Simulation summary

When the reaction Ru(acac)3* → Ru(CH3C(O)CHC(CH2)O)(acac)2* + H* on Ru(10-15) precovered with 5.9 Al per nm² (1.69 nm² cell, acac: acetylacetonate) is calculated with r2SCAN+rVV10//rev-vdW-DF2 (remark: the same calculation in rev-vdW-DF2 missed its lab check on clean surfaces' barriers), the apparent activation energy relative to the gas-phase reactant is -3.33 eV.
We ran rev-vdW-DF2 on the dissociation of adsorbed SiH₂F₂ into adsorbed SiH₂F and F on Ir(100) (remark: this method missed its lab check; it probably has a faster way to split; only an estimate, as no saddle converged; a reactant or product has no intact minimum) and found that its apparent activation energy relative to the gas-phase reactant is -0.23 eV.
When the reaction HI* → H* + I* on Mo(110) precovered with 1.7 PhEt per nm² (1.75 nm² cell, PhEt: ethylbenzene) is calculated with optB88-vdW//rev-vdW-DF2 (remark: the same calculation in rev-vdW-DF2 missed its lab check on clean surfaces' barriers; the search may have missed a lower arrangement of the layer; any barrier to entering the layer is left out; the saddle is mainly another motion than the bond's breaking), the apparent activation energy relative to the gas-phase reactant is -0.82 eV.
We ran rev-vdW-DF2 on the reaction Rh(C2H4)2(Cp)* → Rh(C2H4)2* + (Cp)* on Rh(211) precovered with 7.9 NH per nm² (1.78 nm² cell) (remark: this method missed its lab check on clean surfaces' barriers; any barrier to entering the layer is left out) and found that its apparent activation energy relative to the gas-phase reactant is 0.09 eV.